First-principles data

Q: What does r²SCAN+rVV10 give for a surface Co atom (bonded to 9 Co, and to O of the adsorbate; level with the adsorbate-free surface's top heavy atom; one of 3 alike) beside the adsorbed product of the step MoOCl4 → MoOCl3* + Cl* on bare Co(0001) slab (coverage 1.19 per nm²) (remark: the product may have lower forms)?
A: The d_min(Co–Co) is 2.39 angstrom, the maximum Co–Co bond length is 2.57 angstrom and the distance from surface Co to the bonded O atom of the adsorbate is 1.96 angstrom.